Computed values

Ti3Na2O7 (space group P2_1/m) by HSE06 (remark: the highest of several in any direction) -> LO phonon at Γ 979 cm⁻¹
zircon-type LuVO4 (space group I41/amd) by r2SCAN+D4 (remark: the highest of several in any direction) -> LO phonon at Γ 977 cm⁻¹
rock salt EuSe by r2SCAN+rVV10 (remark: the same as its TO mode, since it is a metal in this method) -> LO phonon at Γ 141 cm⁻¹; vs lab value: zone-centre LO phonon 189 cm⁻¹ (cubic, 2 K, IR measurement)
RbClO3 (space group R3m) by RPBE (remark: it relaxed far from the starting structure; the highest of several in any direction) -> LO phonon at Γ 957 cm⁻¹
cubic perovskite CoRbF3 by LDA (remark: the highest polar mode's; the same as its TO mode, since it is a metal in this method) -> LO phonon at Γ 429 cm⁻¹
NaNO2 (space group Imm2) by RPBE (remark: the highest of several in any direction) -> LO phonon at Γ 1298 cm⁻¹
rhombohedral CrBr3 by LDA (remark: the highest of several in any direction) -> LO phonon at Γ 311 cm⁻¹
scheelite-type WBaO4 (space group I4_1/a) by RPBE (remark: the highest of several in any direction) -> LO phonon at Γ 856 cm⁻¹